Calculated properties

- WTiSi2C4(11-20) (P3m1, trigonal), 6.3-Å-thick slab: rev-vdW-DF2 ionization energy 4.62 eV
- HfTi2SiO8(100) (Cmm2, orthorhombic), 9.6-Å-thick slab: r²SCAN ionization energy 7.60 eV
- CuSbS2(001) (C2/c, monoclinic), 10.6-Å-thick slab: HSE (remark: doubtful) ionization energy 5.20 eV [experiment: CuSbS2 (Pnma): ionisation energy 4.98 eV (thermally treated, after in vacuo surface cleaning, residual Na and oxide, XPS)]
- Al2PSb(110) (I-42d, tetragonal), 4.1-Å-thick slab: LDA ionization energy 5.82 eV
- AgAlSe2(101) (P42/m, tetragonal), 17.2-Å-thick slab: LDA ionization energy 6.10 eV
- MgCd2ZnS4(11-20) (R3m, rhombohedral), 4.0-Å-thick slab: WC ionization energy 6.11 eV
- HfSnO4, (001) slab, thickness: approx. 10 Å, indexing: ordered cell: HSE ionization energy 7.85 eV
- YZnPS, isolated sheet: LDA ionization energy 6.29 eV
- Ca2MnO4, (010) film, about 14 Å thick (on the ordered crystal's own axes), with Mg for the outermost Ca: HSE ionization energy 7.15 eV
- K3NiO2 (P42/mnm), (100) surface, 9.0 Å film: HSE ionization energy 2.84 eV
- Rb2PoCl6 (I4/m), (101) surface, 11.9 Å film: r²SCAN ionization energy 6.97 eV
- SrTa2O6 (C2/m), (010) surface, 7.7 Å film: HLE17 ionization energy 8.07 eV
- BaMgS2(100) (Pnma, orthorhombic), 10.7-Å-thick slab: EV93 ionization energy 4.84 eV
- Ga2PBi (I-42d), (110) surface, 4.2 Å film: MGGAC ionization energy 5.38 eV
- RbCaCl3 (P4/mbm), (100) surface, 3.7 Å film: mTASK ionization energy 6.97 eV
- Ga3NPAs(010) (Imm2, orthorhombic), 7.4-Å-thick slab: mBEEF ionization energy 4.95 eV